Calculated properties

gas-phase dissociative electron attachment e⁻ + GeH2(OMe)2 → GeH(OMe)2⁻ + H / ωB97M-V//ωB97X-D3(BJ) (remark: not checked against measurements) / thermochemical threshold energy at 0 K: 1.32 eV
H-loss channel forming ZrH$_{2}$Cl⁻ in DEA to gaseous ZrH$_{3}$Cl / r²SCAN-D4//ωB97X-D3(BJ) (remark: not checked against measurements; a ground state's spin is unsure) / thermochemical threshold energy at 0 K: 1.83 eV
the gas-phase ion-pair formation e⁻ + TeCl(NMe2) → Te(NMe2)⁺ + Cl⁻ + e⁻ / r²SCAN-D4//ωB97X-D3(BJ) (remark: not checked against measurements) / thermochemical threshold energy at 0 K: 6.61 eV
Cl⁻ + GeCl$_{2}$(NiPr$_{2}$)⁺ ion-pair channel of gas-phase GeCl$_{3}$(NiPr$_{2}$) under electron impact / B2GP-PLYP-D3(BJ)//ωB97X-D3(BJ) (remark: not checked against measurements) / thermochemical threshold energy at 0 K: 7.23 eV
gas-phase dissociative electron attachment e⁻ + RuMe(CO)2 → RuMe(CO)⁻ + CO / r²SCAN-D4//ωB97X-D3(BJ) (remark: not checked against measurements; a ground state's spin is unsure) / thermochemical threshold energy at 0 K: 0.79 eV
gas-phase dissociative electron attachment e⁻ + MoO(acac) → MoO + acac⁻, acac: acetylacetonato / B2GP-PLYP-D3(BJ)//ωB97X-D3(BJ) (remark: not checked against measurements; a ground state's spin is unsure) / thermochemical threshold energy at 0 K: 2.53 eV
gas-phase dissociative electron attachment e⁻ + Mg(OH)(OtBu) → Mg(OtBu) + OH⁻ / PBE0-D3(BJ)//ωB97X-D3(BJ) (remark: not checked against measurements) / thermochemical threshold energy at 0 K: 2.79 eV
gas-phase dissociative ionization e⁻ + 1-C4F8 → CF2CFCF2CF2 + F⁺ + 2 e⁻, parent molecule: octafluoro-1-butene / ωB97M-V//ωB97X-D3(BJ) / thermochemical threshold energy at 0 K: 22.81 eV
gas-phase ion-pair formation e⁻ + AlMe(O2CH) → Al(O2CH)⁺ + CH3⁻ + e⁻ / PBE0-D3(BJ)//ωB97X-D3(BJ) (remark: not checked against measurements) / thermochemical threshold energy at 0 K: 10.21 eV
I⁻ + GeI$_{2}$⁺ ion-pair channel of gas-phase GeI$_{3}$ under electron impact / r²SCAN-D4//ωB97X-D3(BJ) (remark: not checked against measurements) / thermochemical threshold energy at 0 K: 7.04 eV
gas-phase dissociative ionization e⁻ + EtPO3H2 → CH3CH2P(O)OH + OH⁺ + 2 e⁻, parent molecule: ethylphosphonic acid / B2GP-PLYP-D3(BJ)//ωB97X-D3(BJ) (remark: not checked against measurements) / thermochemical threshold energy at 0 K: 17.96 eV
gas-phase negative ion formation via e⁻ + SnOCl2 → SnCl2⁻ + O / B2GP-PLYP-D3(BJ)//ωB97X-D3(BJ) (remark: not checked against measurements) / thermochemical threshold energy at 0 K: 0.70 eV
the gas-phase ion-pair formation e⁻ + TaCl4(OPh) → TaCl4⁺ + OPh⁻ + e⁻ / r²SCAN-D4//ωB97X-D3(BJ) (remark: not checked against measurements) / thermochemical threshold energy at 0 K: 8.14 eV
dissociative (e,2e) reaction of gas-phase BaCl yielding Ba⁺ and atomic Cl / B2GP-PLYP-D3(BJ)//ωB97X-D3(BJ) (remark: not checked against measurements) / thermochemical threshold energy at 0 K: 9.81 eV
gas-phase dissociative ionization e⁻ + W(CO)4(NCMe) → W(CO)4⁺ + MeCN + 2 e⁻, NCMe: acetonitrile / B2GP-PLYP-D3(BJ)//ωB97X-D3(BJ) (remark: not checked against measurements) / thermochemical threshold energy at 0 K: 10.03 eV
electron-impact dissociative attachment of SeOF$_{3}$ gas forming SeOF$_{2}$ and F⁻ / ωB97M-V//ωB97X-D3(BJ) (remark: not checked against measurements) / thermochemical threshold energy at 0 K: -2.50 eV